Simulation summary

crystal	functional	remark	result
amorphous Al93Ta7 oxide	r²SCAN+rVV10	a learned potential made the glass	mass density 3.702 g/cc; Young's modulus (Y) 148.958 GPa; average cation coordination number 4.648; average bond length 1.826 Å; energy of formation ΔE_f -3.203 eV/atom
silicon zirconium oxynitride glass (Zr/(Si+Zr) = 0.07, N/(N+O) = 0.76)	r²SCAN+rVV10	a learned potential made the glass	mass density 3.15 g/cc
Sn0.52In0.38Zn0.1Ox glass	r²SCAN+rVV10	a learned potential made the glass	mean Born effective charge (BEC) on indium atoms 3.35 e; mean Born effective charge (BEC) on oxygen atoms -2.11 e; mean Born effective charge (BEC) on tin atoms 4.05 e; mean Born effective charge (BEC) on zinc atoms 2.20 e
non-crystalline Fe0.49Co0.37P0.14	DFT (r2SCAN)	a learned potential made the glass	mass density 7.700 g/cc; mean coordination 12.375; average bond length 2.542 Å; energy of formation ΔE_f -0.066 eV/atom